ordered CdS0.5Te0.5 (11-20) surface (P3m1), 6.5 Å thick film
functional: HSE
calculated Eg: 2.6 eV

ordered Ga0.8Al0.2As (010) surface (Cm), 8.2 Å thick film
functional: PBE0@PBE
calculated Eg: 2.4 eV
experimental value: Ga0.8Al0.2As (alloy, F-43m): band gap = 1.7 eV (film, host layers of quantum well solar cell)

WReS3Se (P3m1)
functional: GGA-PBE
calculated Eg: 0.0 eV

Ta2ZrC3 (10-10) surface (P-3m1), 5.5 Å thick film
functional: vdW-DF-cx
calculated Eg: 0.0 eV

Co2NiSiGe (11-20) surface (P3m1), 3.8 Å thick film
functional: rSCAN
calculated Eg: 0.0 eV

α-quartz germania (0001) surface, 5.6 Å thick film
functional: GGA-PBEsol
calculated Eg: 2.2 eV
experimental value: bulk GeO2 (hexagonal, quartz type, P3121): band gap = 6.6 eV

cubic cesium lead bromide (Pm-3m)
functional: WC
calculated Eg: 1.6 eV

NaO3Br (001) surface (P2_13), 6.7 Å thick film
functional: GGA-PBEsol
calculated Eg: 4.4 eV
experimental value: bulk NaO3Br (P213): optical gap = 4.85 eV (single crystal, fundamental absorption, indirect transitions, optical absorption)

GaN, (10-10) film, about 8 Å thick, with In for the outermost Ga
functional: SCAN
calculated Eg: 0.6 eV

ordered Sb2Se1.5Te1.5 (P-1)
functional: HSE06@PBE
remark: doubtful: the step to a band edge, which was taken from another method's bands, may not hold here
calculated Eg: 0.0 eV
experimental value: Sb2Se1.5Te1.5 (alloy): optical gap = 0.09 eV (optical properties)

Hf2LaKO6 (Imm2)
functional: HSEsol
calculated Eg: 5.6 eV

sodium thiophosphate (Na3PS4), thin (001)-oriented layer, roughly 14 angstroms thick, using the ordered phase's crystallographic axes
functional: HSE06@PBE
calculated Eg: 3.6 eV